First-principles data

At the DFT-LDA level, a 3-layer stack of BN in Ab Bc Ca stacking (stacking listed bottom to top, anions in uppercase) (remark: not checked against measurements) shows a ⟨φ⟩_2 − ⟨φ⟩_1 (layer averages of the electrostatic potential at the atoms, numbered from the lowest layer) of 163.5 mV and a ⟨φ⟩_3 − ⟨φ⟩_2 (layer averages of the electrostatic potential at the atoms, numbered from the lowest layer) of 131.6 mV.

At the rev-vdW-DF2 level, a 5-layer stack of WS2 in AbA BaB CbC BcB CbC stacking (stacking listed bottom to top, anions in uppercase) (remark: not checked against measurements) shows a ⟨φ⟩_2 − ⟨φ⟩_1 (layer averages of the electrostatic potential at the atoms, numbered from the lowest layer) of 8.9 mV, a ⟨φ⟩_3 − ⟨φ⟩_2 (layer averages of the electrostatic potential at the atoms, numbered from the lowest layer) of 60.8 mV, a ⟨φ⟩_4 − ⟨φ⟩_3 (layer averages of the electrostatic potential at the atoms, numbered from the lowest layer) of -0.3 mV and a ⟨φ⟩_5 − ⟨φ⟩_4 (layer averages of the electrostatic potential at the atoms, numbered from the lowest layer) of -8.1 mV.

At the r2SCAN+rVV10 level, MoS2 (3 ML, layer sequence AbA BcB CbC) (stacking listed bottom to top, anions in uppercase) (remark: not checked against measurements) shows a ⟨φ⟩_2 − ⟨φ⟩_1 (layer averages of the electrostatic potential at the atoms, numbered from the lowest layer) of -47.4 mV, a sheet density of electrons donated by layer 1 to layer 2 above of 1.69 ×10¹² cm⁻², a ⟨φ⟩_3 − ⟨φ⟩_2 (layer averages of the electrostatic potential at the atoms, numbered from the lowest layer) of -8.3 mV and a sheet density of electrons donated by layer 2 to layer 3 above of 0.05 ×10¹² cm⁻².

According to r2SCAN+rVV10, a 5-layer stack of WSe2 in AbA BcB CaC BcB AbA stacking (sites lettered from the bottom, anions in capitals) (remark: not checked against measurements) has a ⟨φ⟩_2 − ⟨φ⟩_1 (layer averages of the electrostatic potential at the atoms, numbered from the lowest layer) of -40.0 mV, a sheet density of electrons donated by layer 1 to layer 2 above of 1.34 ×10¹² cm⁻², a ⟨φ⟩_3 − ⟨φ⟩_2 (layer averages of the electrostatic potential at the atoms, numbered from the lowest layer) of -47.2 mV, a sheet density of electrons donated by layer 2 to layer 3 above of 1.46 ×10¹² cm⁻², a ⟨φ⟩_4 − ⟨φ⟩_3 (layer averages of the electrostatic potential at the atoms, numbered from the lowest layer) of 47.2 mV and a sheet density of electrons donated by layer 3 to layer 4 above of -1.45 ×10¹² cm⁻².